Relaxed structures from a DFT study of HCOOH adsorbed on Mo(110) precovered with 2.7 N(CH3)2 per nm²

They can include metastable forms and reference structures, such as a clean host or a free molecule. Learned potentials proposed many of the starting structures, and made any amorphous part.

A slab (C7H20Mo64N3O2), relaxed in rev-vdW-DF2 with the first 32 atoms held:
96
Lattice="10.9074 0 0 -3.6358 10.2836 0 0 0 22.5" pbc="T T F"
Mo 0 0 6
Mo 2.727 0 6
Mo 5.454 0 6
Mo 8.181 0 6
Mo -0.909 2.571 6
Mo 1.818 2.571 6
Mo 4.545 2.571 6
Mo 7.272 2.571 6
Mo -1.818 5.142 6
Mo 0.909 5.142 6
Mo 3.636 5.142 6
Mo 6.363 5.142 6
Mo -2.727 7.713 6
Mo 0 7.713 6
Mo 2.727 7.713 6
Mo 5.454 7.713 6
Mo 0.909 1.285 8.226
Mo 3.636 1.285 8.226
Mo 6.363 1.285 8.226
Mo 9.089 1.285 8.226
Mo 0 3.856 8.226
Mo 2.727 3.856 8.226
Mo 5.454 3.856 8.226
Mo 8.181 3.856 8.226
Mo -0.909 6.427 8.226
Mo 1.818 6.427 8.226
Mo 4.545 6.427 8.226
Mo 7.272 6.427 8.226
Mo -1.818 8.998 8.226
Mo 0.909 8.998 8.226
Mo 3.636 8.998 8.226
Mo 6.363 8.998 8.226
Mo 7.267 2.559 10.431
Mo 3.636 5.139 10.447
Mo 0.014 7.724 10.431
Mo -3.631 10.279 10.445
Mo 2.741 0.001 10.467
Mo 1.809 2.587 10.497
Mo 4.527 2.594 10.457
Mo 9.985 2.577 10.461
Mo -1.812 5.129 10.48
Mo 0.913 5.13 10.487
Mo 6.375 5.136 10.465
Mo 2.71 7.719 10.457
Mo 5.46 7.719 10.479
Mo 8.175 7.716 10.478
Mo 1.815 10.279 10.479
Mo 4.556 10.264 10.468
Mo 6.382 1.325 12.541
Mo 0.873 1.269 12.555
Mo 9.105 1.322 12.558
Mo 5.37 3.833 12.574
Mo 8.199 3.826 12.639
Mo 4.554 6.366 12.556
Mo -0.815 6.512 12.605
Mo 1.827 6.49 12.567
Mo -1.874 9.012 12.556
Mo 3.596 1.237 12.7
Mo 2.695 3.768 12.707
Mo 7.23 6.385 12.661
Mo 6.353 8.903 12.709
Mo 0.996 9.055 12.687
Mo 3.675 9.057 12.698
Mo -0.056 3.956 12.8
O 7.972 5.022 14.336
N 1.428 3.882 14.482
C -1.547 4.956 14.53
N 5.019 9.004 14.467
N 0.443 10.251 14.457
H 6.007 0.846 14.806
H 8.787 0.85 14.788
H 1.209 1.775 14.824
H 1.611 6.011 14.791
O -1.098 6.337 14.806
H 4.867 6.881 14.806
H -1.533 9.438 14.763
H -1.901 6.845 15.077
C -0.613 9.717 15.328
C 5.161 10.174 15.349
C 5.151 0.412 15.361
C 1.353 2.723 15.381
H -1.319 4.362 15.434
C 1.631 5.051 15.353
C 4.948 7.838 15.363
H 2.608 4.986 15.868
H -0.259 8.822 15.876
H 6.109 10.125 15.918
H 2.284 2.612 15.971
H 5.86 7.753 15.987
H 4.067 7.911 16.032
H 1.914 9.85 15.956
H 2.691 0.187 16.07
H 4.781 1.191 16.058
H 0.502 2.825 16.086
H 0.832 5.136 16.115
H 4.324 10.237 16.072

A slab (C7H20Mo64N3O2), relaxed in rev-vdW-DF2 with the first 32 atoms held:
96
Lattice="10.9074 0 0 -3.6358 10.2836 0 0 0 22.5" pbc="T T F"
Mo 0 0 6
Mo 2.727 0 6
Mo 5.454 0 6
Mo 8.181 0 6
Mo -0.909 2.571 6
Mo 1.818 2.571 6
Mo 4.545 2.571 6
Mo 7.272 2.571 6
Mo -1.818 5.142 6
Mo 0.909 5.142 6
Mo 3.636 5.142 6
Mo 6.363 5.142 6
Mo -2.727 7.713 6
Mo 0 7.713 6
Mo 2.727 7.713 6
Mo 5.454 7.713 6
Mo 0.909 1.285 8.226
Mo 3.636 1.285 8.226
Mo 6.363 1.285 8.226
Mo 9.089 1.285 8.226
Mo 0 3.856 8.226
Mo 2.727 3.856 8.226
Mo 5.454 3.856 8.226
Mo 8.181 3.856 8.226
Mo -0.909 6.427 8.226
Mo 1.818 6.427 8.226
Mo 4.545 6.427 8.226
Mo 7.272 6.427 8.226
Mo -1.818 8.998 8.226
Mo 0.909 8.998 8.226
Mo 3.636 8.998 8.226
Mo 6.363 8.998 8.226
Mo -2.724 7.704 10.437
Mo 4.55 10.273 10.437
Mo 2.74 0.001 10.478
Mo 5.443 0.019 10.453
Mo 1.829 2.569 10.456
Mo 4.543 2.567 10.454
Mo 7.288 2.57 10.468
Mo 9.987 2.574 10.47
Mo 0.913 5.139 10.459
Mo 3.615 5.142 10.456
Mo 6.361 5.141 10.482
Mo 9.075 5.159 10.459
Mo -0.007 7.724 10.496
Mo 2.721 7.704 10.476
Mo 5.466 7.696 10.465
Mo -3.631 10.276 10.467
Mo 3.659 9.024 12.547
Mo 6.361 9.039 12.546
Mo 0.941 1.293 12.597
Mo 6.344 1.262 12.557
Mo 5.421 3.833 12.557
Mo 0.052 3.855 12.551
Mo 2.715 3.912 12.597
Mo -0.985 6.427 12.569
Mo 3.671 1.249 12.679
Mo 9.142 1.33 12.68
Mo 8.135 3.809 12.691
Mo 7.268 6.337 12.689
Mo 1.914 6.444 12.695
Mo 4.58 6.49 12.7
Mo 0.895 8.932 12.667
Mo -1.839 8.99 12.764
N 5.948 6.5 14.448
N 1.325 7.654 14.445
C 1.882 0.401 14.507
N 8.636 2.556 14.451
H -0.663 6.822 14.708
H 6.053 8.65 14.71
H 6.661 1.754 14.774
H -0.308 3.381 14.786
H 5.748 4.402 14.838
H 3.242 8.53 14.837
O -1.737 9.35 14.766
O 3.181 1.016 14.879
H 1.103 0.942 15.098
H 3.71 0.295 15.283
C 7.574 2.049 15.336
C 9.712 3.014 15.344
C 0.249 7.107 15.285
C 6.114 7.697 15.288
C 5.89 5.361 15.377
C 2.385 8.073 15.373
H 0.596 6.209 15.829
H 7.088 7.691 15.81
H 7.924 1.168 15.907
H 2.784 7.213 15.948
H 10.077 2.19 15.991
H 9.36 3.839 15.993
H 6.828 5.269 15.96
H 5.305 7.772 16.042
H -0.121 7.856 16.01
H 7.245 2.825 16.056
H 5.044 5.471 16.083
H 2.004 8.825 16.095

A slab (C7H20Mo64N3O2), relaxed in rev-vdW-DF2 with the first 32 atoms held:
96
Lattice="10.9074 0 0 -3.6358 10.2836 0 0 0 22.5" pbc="T T F"
Mo 0 0 6
Mo 2.727 0 6
Mo 5.454 0 6
Mo 8.181 0 6
Mo -0.909 2.571 6
Mo 1.818 2.571 6
Mo 4.545 2.571 6
Mo 7.272 2.571 6
Mo -1.818 5.142 6
Mo 0.909 5.142 6
Mo 3.636 5.142 6
Mo 6.363 5.142 6
Mo -2.727 7.713 6
Mo 0 7.713 6
Mo 2.727 7.713 6
Mo 5.454 7.713 6
Mo 0.909 1.285 8.226
Mo 3.636 1.285 8.226
Mo 6.363 1.285 8.226
Mo 9.089 1.285 8.226
Mo 0 3.856 8.226
Mo 2.727 3.856 8.226
Mo 5.454 3.856 8.226
Mo 8.181 3.856 8.226
Mo -0.909 6.427 8.226
Mo 1.818 6.427 8.226
Mo 4.545 6.427 8.226
Mo 7.272 6.427 8.226
Mo -1.818 8.998 8.226
Mo 0.909 8.998 8.226
Mo 3.636 8.998 8.226
Mo 6.363 8.998 8.226
Mo 2.742 0.021 10.418
Mo 7.293 2.563 10.45
Mo 6.341 5.112 10.402
Mo 2.726 7.721 10.45
Mo 5.445 0.012 10.467
Mo 1.832 2.558 10.46
Mo 4.54 2.56 10.476
Mo 9.991 2.572 10.453
Mo 3.615 5.146 10.467
Mo 9.081 5.146 10.453
Mo 0.91 5.151 10.481
Mo -2.728 7.717 10.489
Mo 0.005 7.711 10.475
Mo 5.473 7.697 10.468
Mo 4.561 10.279 10.494
Mo 7.264 10.275 10.508
Mo -0.067 3.855 12.549
Mo 5.482 3.885 12.536
Mo 0.987 1.311 12.561
Mo 8.178 3.81 12.602
Mo 7.278 6.389 12.602
Mo 4.588 6.46 12.559
Mo -1.783 9.016 12.609
Mo 0.888 8.962 12.561
Mo 3.644 8.966 12.557
Mo 6.323 1.22 12.697
Mo 8.997 1.276 12.692
Mo 3.643 1.37 12.697
Mo 2.785 3.908 12.691
Mo -0.886 6.39 12.711
Mo 1.762 6.392 12.693
Mo 6.43 9.075 12.818
O -2.935 8.518 14.351
N 9.526 0.172 14.479
N 4.966 1.234 14.46
N 2.287 5.159 14.454
C 7.998 7.132 14.549
H 0.611 0.971 14.746
H 1.236 9.379 14.749
H 5.144 3.339 14.825
H 0.318 4.344 14.787
H 4.263 5.959 14.783
O -1.5 6.733 14.829
H 3.971 9.588 14.845
H -1.045 7.507 15.23
C 4.82 0.051 15.32
C 10.604 0.702 15.325
C 1.21 4.698 15.346
C 3.348 5.663 15.341
C 5.025 2.385 15.375
C 4.843 9.992 15.398
H 7.422 6.874 15.458
H 3.856 0.074 15.864
H 10.269 1.612 15.855
H 2.999 6.544 15.912
H 8.103 0.539 16.029
H 4.095 2.47 15.973
H 1.56 3.863 15.984
H 0.85 5.515 16.001
H 5.884 2.293 16.068
H 3.672 4.886 16.062
H 5.229 9.191 16.061
H -3.6 10.234 16.061
H 2.003 10.273 16.064

A slab (C7H20Mo64N3O2), relaxed in rev-vdW-DF2 with the first 32 atoms held:
96
Lattice="10.9074 0 0 -3.6358 10.2836 0 0 0 22.5" pbc="T T F"
Mo 0 0 6
Mo 2.727 0 6
Mo 5.454 0 6
Mo 8.181 0 6
Mo -0.909 2.571 6
Mo 1.818 2.571 6
Mo 4.545 2.571 6
Mo 7.272 2.571 6
Mo -1.818 5.142 6
Mo 0.909 5.142 6
Mo 3.636 5.142 6
Mo 6.363 5.142 6
Mo -2.727 7.713 6
Mo 0 7.713 6
Mo 2.727 7.713 6
Mo 5.454 7.713 6
Mo 0.909 1.285 8.226
Mo 3.636 1.285 8.226
Mo 6.363 1.285 8.226
Mo 9.089 1.285 8.226
Mo 0 3.856 8.226
Mo 2.727 3.856 8.226
Mo 5.454 3.856 8.226
Mo 8.181 3.856 8.226
Mo -0.909 6.427 8.226
Mo 1.818 6.427 8.226
Mo 4.545 6.427 8.226
Mo 7.272 6.427 8.226
Mo -1.818 8.998 8.226
Mo 0.909 8.998 8.226
Mo 3.636 8.998 8.226
Mo 6.363 8.998 8.226
Mo 8.2 0.002 10.441
Mo 7.264 2.543 10.43
Mo 4.547 2.57 10.446
Mo 3.622 5.141 10.429
Mo -0.004 7.724 10.435
Mo 2.724 0.01 10.485
Mo -0.905 2.563 10.47
Mo 1.81 2.565 10.478
Mo 6.371 5.149 10.503
Mo 9.077 5.141 10.482
Mo 0.902 5.15 10.45
Mo -2.712 7.705 10.479
Mo 2.736 7.722 10.471
Mo 5.472 7.704 10.492
Mo 1.817 10.28 10.474
Mo 7.26 10.282 10.459
Mo 5.408 3.822 12.543
Mo 1.878 6.42 12.547
Mo 6.358 1.303 12.552
Mo 9.132 1.29 12.599
Mo 8.173 3.78 12.628
Mo 2.704 3.898 12.552
Mo -0.856 6.519 12.61
Mo -1.794 8.988 12.566
Mo 6.339 9.015 12.568
Mo 3.61 1.242 12.7
Mo 0.908 1.367 12.688
Mo -0.053 3.915 12.67
Mo 4.582 6.465 12.678
Mo 3.614 8.975 12.685
Mo 0.939 9.072 12.677
Mo 7.245 6.327 12.809
O 8.245 4.917 14.375
N 2.265 8.992 14.448
N 2.253 1.324 14.452
C -1.259 4.847 14.458
N 5.786 6.44 14.495
H 2.134 6.853 14.75
H 6.031 0.829 14.803
H 2.386 3.455 14.773
H 5.657 4.316 14.82
O -0.794 6.208 14.83
H 5.939 8.565 14.809
H -1.492 9.484 14.783
C 2.126 0.161 15.343
C 2.31 2.499 15.336
H -0.972 4.178 15.294
H -1.559 6.662 15.252
C 2.136 7.812 15.316
C 5.637 5.275 15.382
C 5.921 7.608 15.373
C 2.366 10.148 15.352
H 1.179 0.205 15.915
H 4.674 5.326 15.924
H 1.197 7.85 15.899
H 3.187 2.441 16.011
H 1.392 2.585 15.951
H 6.853 7.545 15.973
H 2.985 7.735 16.023
H 3.281 10.085 15.971
H 1.49 10.21 16.03
H 2.969 0.106 16.061
H 6.463 5.213 16.114
H 5.071 7.689 16.079

A slab (C7H20Mo64N3O2), relaxed in rev-vdW-DF2 with the first 32 atoms held:
96
Lattice="10.9074 0 0 -3.6358 10.2836 0 0 0 22.5" pbc="T T F"
Mo 0 0 6
Mo 2.727 0 6
Mo 5.454 0 6
Mo 8.181 0 6
Mo -0.909 2.571 6
Mo 1.818 2.571 6
Mo 4.545 2.571 6
Mo 7.272 2.571 6
Mo -1.818 5.142 6
Mo 0.909 5.142 6
Mo 3.636 5.142 6
Mo 6.363 5.142 6
Mo -2.727 7.713 6
Mo 0 7.713 6
Mo 2.727 7.713 6
Mo 5.454 7.713 6
Mo 0.909 1.285 8.226
Mo 3.636 1.285 8.226
Mo 6.363 1.285 8.226
Mo 9.089 1.285 8.226
Mo 0 3.856 8.226
Mo 2.727 3.856 8.226
Mo 5.454 3.856 8.226
Mo 8.181 3.856 8.226
Mo -0.909 6.427 8.226
Mo 1.818 6.427 8.226
Mo 4.545 6.427 8.226
Mo 7.272 6.427 8.226
Mo -1.818 8.998 8.226
Mo 0.909 8.998 8.226
Mo 3.636 8.998 8.226
Mo 6.363 8.998 8.226
Mo 4.552 2.587 10.406
Mo -1.803 5.144 10.445
Mo 5.462 7.718 10.445
Mo 8.155 7.68 10.408
Mo 4.534 10.282 10.441
Mo 0.001 0.007 10.499
Mo 2.726 0.006 10.491
Mo 5.443 0.01 10.466
Mo -0.896 2.557 10.494
Mo 1.839 2.562 10.471
Mo 7.277 2.575 10.475
Mo 0.899 5.14 10.453
Mo 6.362 5.135 10.477
Mo 3.64 5.152 10.484
Mo -0.001 7.71 10.468
Mo 2.718 7.712 10.478
Mo 2.776 3.842 12.546
Mo 7.252 6.446 12.549
Mo 3.631 1.311 12.622
Mo 6.362 1.292 12.552
Mo -0.022 3.889 12.567
Mo -0.876 6.418 12.6
Mo -1.81 8.931 12.603
Mo 3.636 9.035 12.559
Mo 6.359 8.982 12.571
Mo 9.134 1.325 12.694
Mo 8.154 3.825 12.686
Mo 5.487 3.894 12.684
Mo 4.515 6.391 12.689
Mo 1.812 6.494 12.685
Mo 0.947 8.988 12.709
Mo 0.909 1.264 12.794
O 2.456 0.822 14.357
N 3.149 6.388 14.445
N 10.382 1.359 14.49
N 6.816 3.866 14.459
C -1.094 9.714 14.549
H 3.066 4.242 14.729
H 6.777 1.738 14.781
H -0.451 3.502 14.759
H 6.883 5.997 14.783
H 3.279 8.499 14.822
O 0.333 9.375 14.82
H 6.707 9.532 14.877
H 0.758 10.168 15.215
C -0.374 2.552 15.336
C 6.736 2.696 15.346
C 6.895 5.038 15.345
C 3.022 5.197 15.3
C 10.305 0.218 15.414
C 3.181 7.536 15.367
H -1.64 9.425 15.465
H 0.6 2.535 15.861
H 5.799 2.713 15.937
H 2.067 5.213 15.86
H 9.362 0.25 15.994
H 7.82 5.012 15.952
H 3.856 5.134 16.028
H 6.027 5.084 16.033
H 2.249 7.605 15.96
H 0.244 0.224 16.128
H 9.728 2.613 16.096
H 7.59 2.662 16.051
H 4.043 7.457 16.059

A slab (C6H18Mo64N3), relaxed in rev-vdW-DF2 with the first 32 atoms held:
91
Lattice="10.9074 0 0 -3.6358 10.2836 0 0 0 22.5" pbc="T T F"
Mo 0 0 6
Mo 2.727 0 6
Mo 5.454 0 6
Mo 8.181 0 6
Mo -0.909 2.571 6
Mo 1.818 2.571 6
Mo 4.545 2.571 6
Mo 7.272 2.571 6
Mo -1.818 5.142 6
Mo 0.909 5.142 6
Mo 3.636 5.142 6
Mo 6.363 5.142 6
Mo -2.727 7.713 6
Mo 0 7.713 6
Mo 2.727 7.713 6
Mo 5.454 7.713 6
Mo 0.909 1.285 8.226
Mo 3.636 1.285 8.226
Mo 6.363 1.285 8.226
Mo 9.089 1.285 8.226
Mo 0 3.856 8.226
Mo 2.727 3.856 8.226
Mo 5.454 3.856 8.226
Mo 8.181 3.856 8.226
Mo -0.909 6.427 8.226
Mo 1.818 6.427 8.226
Mo 4.545 6.427 8.226
Mo 7.272 6.427 8.226
Mo -1.818 8.998 8.226
Mo 0.909 8.998 8.226
Mo 3.636 8.998 8.226
Mo 6.363 8.998 8.226
Mo 2.723 0.003 10.444
Mo 2.723 7.721 10.444
Mo 5.441 0.015 10.465
Mo 8.185 0.01 10.487
Mo 10.892 0.003 10.483
Mo 1.831 2.551 10.461
Mo 4.543 2.565 10.479
Mo 7.295 2.568 10.455
Mo 9.992 2.573 10.466
Mo -1.819 5.144 10.454
Mo 0.923 5.135 10.48
Mo 3.621 5.144 10.468
Mo 6.369 5.142 10.451
Mo 0.01 7.703 10.461
Mo 5.462 7.703 10.455
Mo 8.169 7.715 10.465
Mo 5.494 3.888 12.549
Mo 3.605 8.973 12.549
Mo 0.989 1.275 12.577
Mo -0.047 3.848 12.562
Mo 8.19 3.824 12.609
Mo -0.942 6.422 12.596
Mo 4.582 6.45 12.555
Mo 7.289 6.46 12.608
Mo 0.9 8.94 12.563
Mo -1.818 8.999 12.587
Mo 6.334 1.228 12.703
Mo 8.996 1.262 12.707
Mo 3.64 1.371 12.696
Mo 2.774 3.905 12.696
Mo 1.768 6.382 12.687
Mo 6.426 9.033 12.703
N 9.56 0.014 14.445
N 4.969 1.245 14.455
N 2.284 5.165 14.453
H 0.601 0.905 14.761
H 5.146 3.353 14.818
H 0.336 4.303 14.798
H 4.26 5.976 14.771
H 1.21 9.389 14.752
H 3.99 9.425 14.789
C 4.828 0.063 15.319
C 10.643 0.487 15.322
C 3.343 5.688 15.331
C 4.864 9.822 15.347
C 5.022 2.398 15.367
C 1.199 4.73 15.35
H 3.877 0.098 15.883
H 0.797 5.578 15.938
H 2.991 6.577 15.888
H -3.489 9.945 15.935
H 8.12 0.359 15.986
H 10.278 1.289 15.993
H 4.088 2.485 15.958
H 1.562 3.951 16.05
H 5.238 9.007 15.998
H 2.028 10.276 16.043
H 5.876 2.308 16.066
H 3.672 4.926 16.065
